Task: estimate the DFT-PBEsol result for B at the Σ13 (320)[001] symmetric tilt grain boundary in fcc Cu (1.45 solute atoms per nm²) (remark: the same calculation in r2SCAN missed its lab check).
Answer: segregation energy from its most stable site in bulk Cu (negative if bound) (most stable site) -1.64 eV

Q: What does DFT-r2SCAN give for Si diffusion along the coincidence interface of Cu(111) with N-terminated WC-type TaN(0001) (matched at 4:3 surface cells, rotated by 30°, TaN strained by -0.6% and -0.6%) (remark: this method missed its lab check; an idealized interface)?
A: The segregation energy from its most stable site in bulk Cu (negative if bound) is -0.49 eV.

Task: estimate the DFT-PBEsol result for Ge diffusion along the coincidence interface of Cu(111) with Si-terminated 3C-SiC(111) (matched at 13:9 surface cells, rotated by 13.9°, SiC strained by -1.4% and -1.4%) (remark: the same calculation in r2SCAN missed its lab check; an idealized interface).
Answer: segregation energy from its most stable site in bulk Cu (negative if bound) -0.33 eV

Q: What does DFT-PBEsol give for Ag diffusion along the Cu(111)/O-terminated α-quartz SiO2(0001) coincidence interface (4:1 surface unit cells, twist angle 0°, in-plane strain in SiO2 of 2.8% and 2.8%) (remark: the same calculation in r2SCAN missed its lab check; an idealized interface)?
A: The segregation energy from its most stable site in bulk Cu (negative if bound) is -0.42 eV.

Task: estimate the DFT-PBEsol result for S diffusion along the coincidence interface of Cu(111) with β-Si3N4(0001) (matched at 9:1 surface cells, rotated by 0°, Si3N4 strained by -0.3% and -0.3%) (remark: the same calculation in r2SCAN missed its lab check; an idealized interface).
Answer: segregation energy from its most stable site in bulk Cu (negative if bound) -0.78 eV

Task: estimate the DFT-PBEsol result for B diffusion along the coincidence interface of Cu(111) with Ti-terminated TiN(111) (matched at 4:3 surface cells, rotated by 30°, TiN strained by -2.4% and -2.4%) (remark: the same calculation in r2SCAN missed its lab check; an idealized interface).
Answer: segregation energy from its most stable site in bulk Cu (negative if bound) -1.29 eV

Task: estimate the DFT-r2SCAN result for silver interfacial diffusion at the coincidence-lattice interface of Cu(111) against Ru(0001) (13:12 interface supercell, azimuthal rotation 16.1°, misfit strain of -2.7% and -2.7% taken up by Ru) (remark: this method missed its lab check; an idealized interface).
Answer: segregation energy from its most stable site in bulk Cu (negative if bound) -0.04 eV

Task: estimate the DFT-r2SCAN result for interphase-boundary diffusion of Mg along coincidence-matched Cu(111)/Al-terminated α-Al2O3(0001) (13:4 surface unit cells, twist angle 13.9°, in-plane strain in Al2O3 of -4.2% and -4.2%) (remark: this method missed its lab check; an idealized interface; metastable, as the host can rebuild around the defect; the cell's two interfaces act on each other across the thin layer).
Answer: segregation energy from its most stable site in bulk Cu (negative if bound) -2.25 eV

Q: What does DFT-PBEsol give for Sn diffusion along the coincidence interface of Cu(111) with bcc Ta(110) (14:10 interface supercell, azimuthal rotation 10.2°, misfit strain of 3.1% and -2.7% taken up by Ta) (remark: the same calculation in r2SCAN missed its lab check; an idealized interface)?
A: The segregation energy from its most stable site in bulk Cu (negative if bound) is -0.42 eV.